Computed values

compound & case & method & remark & bonded Cl–Si distance [angstrom] & height h above the top non-H atom of the adsorbate-free slab [angstrom] \\
\hline
dried a-SiO2 slab with a free OH coverage of 1.4 nm⁻² and strained Si exposed at the surface & Cl atom (in Cl3Si; bonded to Si; one of 3 alike) of reacted SiHCl3 (split into Cl3Si (on O) and H (on Si)), adsorbed at a surface density of 0.69 × 10¹⁴ per cm² & r2SCAN+rVV10 & one small patch, and a learned potential made the glass; the surface is metastable, as it has a lower form; other products may be lower & 2.02 & 2.6 \\